Relaxed structures from a DFT study of one Cd atom on free-standing monolayer 1H-MoTe2 with one Mo vacancy

They can include metastable forms and reference structures, such as a clean host or a free molecule. Learned potentials proposed many of the starting structures, and made any amorphous part.

A slab (CdMo20Te42), relaxed in r2SCAN+rVV10:
63
Lattice="15.928 3.0653 0 -10.6187 12.2614 0 0 0 18" pbc="T T F"
Te 8.928 11.142 6.012
Te -5.283 11.158 6.044
Te 1.707 11.163 6.023
Te 3.514 1.999 6.129
Te 7.054 1.984 6.112
Te 8.851 5.033 6.128
Te -1.77 5.095 6.081
Te 1.766 5.116 6.058
Te 5.302 5.063 6.124
Te 12.38 5.062 6.104
Te -3.539 8.139 6.101
Te -0.005 8.114 6.132
Te 3.541 8.142 6.098
Te 7.102 8.119 6.104
Te 10.64 8.101 6.12
Te -1.779 11.199 6.121
Te 5.303 11.195 6.134
Te -0.02 14.234 6.092
Te 3.613 14.28 6.341
Te -0.007 1.962 6.381
Te -8.91 11.176 6.363
Mo 5.299 3.011 7.916
Mo 8.83 2.964 7.914
Mo 12.262 3.051 7.917
Mo -1.907 3.153 7.942
Mo 1.839 3.194 7.927
Mo 0.012 6.05 7.923
Mo -3.525 6.113 7.898
Mo 3.508 6.106 7.899
Mo 7.085 6.085 7.906
Mo 10.63 6.057 7.918
Mo 5.322 9.123 7.893
Mo -5.333 9.153 7.897
Mo -1.784 9.153 7.905
Mo 1.768 9.178 7.902
Mo 8.879 9.164 7.898
Mo 7.254 12.013 7.889
Mo 3.382 12.065 7.898
Mo -6.907 12.184 7.906
Mo -3.576 12.196 7.908
Mo 0.029 12.199 7.907
Te -0.019 1.881 9.414
Te -8.919 11.162 9.429
Te 3.614 14.243 9.485
Te 3.521 1.983 9.705
Te 7.055 1.979 9.714
Te 8.84 5.036 9.697
Te 5.303 5.073 9.692
Te -3.548 8.145 9.699
Te -0.002 8.137 9.688
Te 3.549 8.148 9.695
Te 7.099 8.129 9.693
Te 10.632 8.119 9.69
Te -1.779 11.197 9.693
Te 5.31 11.192 9.651
Te -0.021 14.223 9.735
Te -1.796 5.132 9.751
Te 1.785 5.137 9.769
Te 12.362 5.053 9.754
Te -5.284 11.148 9.764
Te 8.921 11.149 9.777
Te 1.715 11.161 9.781
Cd -0.009 3.413 11.988

A slab (CdMo20Te42, net moment 2 μB), relaxed in r2SCAN+rVV10:
63
Lattice="15.928 3.0653 0 -10.6187 12.2614 0 0 0 18" pbc="T T F"
Te 3.505 2.032 6.131
Te 7.036 2.037 6.111
Te -1.786 5.143 6.054
Te 1.743 5.147 6.058
Te 5.279 5.11 6.103
Te 8.825 5.094 6.114
Te 12.372 5.089 6.135
Te -7.068 8.161 6.066
Te -3.563 8.173 6.101
Te -0.023 8.158 6.114
Te 3.524 8.191 6.095
Te 7.07 8.175 6.103
Te 10.612 8.157 6.097
Te -5.291 11.217 6.055
Te -1.789 11.233 6.109
Te 1.717 11.229 6.067
Te 5.29 11.256 6.091
Te -0.075 14.275 6.057
Te -8.85 11.251 6.218
Te 3.494 14.318 6.221
Te -0.027 1.955 6.339
Mo 8.817 3.032 7.905
Mo 12.212 3.011 7.91
Mo 5.278 3.074 7.909
Mo -1.864 3.217 7.921
Mo 1.813 3.216 7.921
Mo -3.549 6.129 7.89
Mo -0.022 6.101 7.913
Mo 3.503 6.148 7.889
Mo 7.051 6.128 7.897
Mo 10.591 6.128 7.907
Mo -5.337 9.209 7.894
Mo -1.794 9.187 7.898
Mo 1.743 9.202 7.895
Mo 5.296 9.211 7.889
Mo 8.859 9.201 7.892
Mo -6.958 12.217 7.908
Mo -3.569 12.242 7.903
Mo 3.462 12.171 7.894
Mo 7.115 12.169 7.892
Mo -0.016 12.27 7.9
Te -0.027 1.85 9.391
Te -8.838 11.218 9.596
Te 3.482 14.287 9.596
Te 3.513 2.022 9.697
Te 7.039 2.034 9.701
Te 5.279 5.123 9.695
Te 8.816 5.098 9.692
Te 12.361 5.083 9.694
Te -3.566 8.175 9.688
Te -0.02 8.178 9.69
Te 3.53 8.193 9.685
Te 7.068 8.182 9.68
Te 10.607 8.172 9.696
Te -5.283 11.205 9.748
Te -1.788 11.23 9.691
Te 1.721 11.225 9.725
Te 5.292 11.249 9.69
Te 8.86 11.224 9.718
Te -1.804 5.168 9.755
Te 1.762 5.171 9.751
Te -0.081 14.266 9.753
Cd -0.018 3.384 11.946

A slab (CdMo20Te42, net moment 2 μB), relaxed in r2SCAN+rVV10:
63
Lattice="15.928 3.0653 0 -10.6187 12.2614 0 0 0 18" pbc="T T F"
Te -1.73 5.148 6.049
Te 1.776 11.221 6.049
Te 3.565 2.031 6.086
Te 7.101 2.035 6.09
Te 1.804 5.137 6.06
Te 5.342 5.114 6.098
Te 8.891 5.095 6.098
Te 12.443 5.098 6.125
Te -6.988 8.139 6.052
Te -3.495 8.173 6.103
Te 0.041 8.166 6.095
Te 3.586 8.19 6.092
Te 7.132 8.174 6.109
Te 10.674 8.154 6.105
Te -5.244 11.212 6.062
Te -1.716 11.241 6.109
Te 5.363 11.248 6.129
Te 0.008 14.276 6.053
Te 0.02 2.045 6.216
Te -8.807 11.208 6.215
Te 3.655 14.338 6.33
Mo 8.881 3.039 7.884
Mo 12.265 3.041 7.914
Mo 5.333 3.059 7.884
Mo -1.765 3.204 7.902
Mo 1.861 3.155 7.887
Mo -3.479 6.127 7.897
Mo 0.031 6.112 7.888
Mo 3.558 6.149 7.887
Mo 7.124 6.121 7.892
Mo 10.655 6.113 7.903
Mo -5.28 9.191 7.894
Mo -1.721 9.193 7.893
Mo 1.804 9.201 7.885
Mo 5.354 9.187 7.902
Mo 8.921 9.199 7.899
Mo 3.484 12.118 7.914
Mo -3.503 12.248 7.89
Mo 7.241 12.15 7.905
Mo -6.932 12.252 7.889
Mo 0.065 12.27 7.907
Te 3.742 14.389 9.39
Te 0.041 2.073 9.587
Te -8.777 11.213 9.59
Te 3.57 2.037 9.686
Te 7.096 2.039 9.68
Te 1.806 5.139 9.714
Te 5.337 5.109 9.675
Te 8.881 5.089 9.69
Te 12.448 5.109 9.691
Te -1.725 5.16 9.742
Te -6.977 8.137 9.747
Te -3.494 8.175 9.685
Te 0.041 8.163 9.682
Te 3.576 8.178 9.691
Te 7.133 8.165 9.687
Te 10.675 8.158 9.695
Te -5.243 11.217 9.72
Te -1.734 11.233 9.685
Te 1.765 11.194 9.749
Te 5.373 11.243 9.689
Te -0.02 14.281 9.746
Cd 2.416 13.625 11.951

A slab (CdMo20Te42, net moment 2 μB), relaxed in r2SCAN+rVV10:
63
Lattice="15.928 3.0653 0 -10.6187 12.2614 0 0 0 18" pbc="T T F"
Te -8.65 11.087 7.139
Te 1.718 11.212 7.146
Te -0.077 14.275 7.142
Te 3.495 2.024 7.229
Te 7.047 2.048 7.202
Te -0.05 2.266 7.161
Te 5.29 5.11 7.202
Te 8.833 5.096 7.204
Te 12.392 5.104 7.229
Te -1.794 5.2 7.154
Te 1.774 5.181 7.167
Te -7.008 8.1 7.163
Te 10.629 8.15 7.195
Te -3.534 8.185 7.2
Te 0.002 8.186 7.205
Te 3.545 8.195 7.198
Te 7.083 8.162 7.204
Te -5.243 11.22 7.17
Te -1.763 11.241 7.205
Te 5.324 11.254 7.228
Te 3.406 14.243 7.246
Cd 0.138 0.045 8.999
Mo 8.833 3.042 8.999
Mo 12.191 3.022 8.999
Mo 5.281 3.07 8.999
Mo 1.777 3.211 8.999
Mo -1.836 3.252 8.999
Mo -0.01 6.139 8.999
Mo 7.067 6.119 8.999
Mo 10.599 6.12 8.999
Mo -3.544 6.151 9
Mo 3.527 6.162 8.999
Mo -5.303 9.191 9
Mo -1.767 9.2 8.999
Mo 1.765 9.216 8.999
Mo 5.318 9.189 9
Mo 8.879 9.166 9
Mo 3.425 12.131 8.999
Mo 7.216 12.126 9
Mo -6.947 12.206 9
Mo -3.525 12.26 8.999
Mo 0.013 12.274 8.999
Te 3.495 2.024 10.77
Te 7.047 2.048 10.797
Te -0.05 2.266 10.837
Te 5.29 5.11 10.796
Te 8.833 5.096 10.795
Te 12.392 5.104 10.769
Te -1.794 5.199 10.845
Te 1.774 5.181 10.832
Te -7.008 8.1 10.837
Te 10.629 8.15 10.804
Te -3.534 8.185 10.799
Te 0.002 8.186 10.793
Te 3.545 8.195 10.8
Te 7.083 8.162 10.795
Te -5.243 11.22 10.829
Te -1.763 11.241 10.794
Te 5.324 11.253 10.771
Te 3.407 14.243 10.753
Te -8.649 11.086 10.861
Te 1.718 11.212 10.853
Te -0.077 14.275 10.856
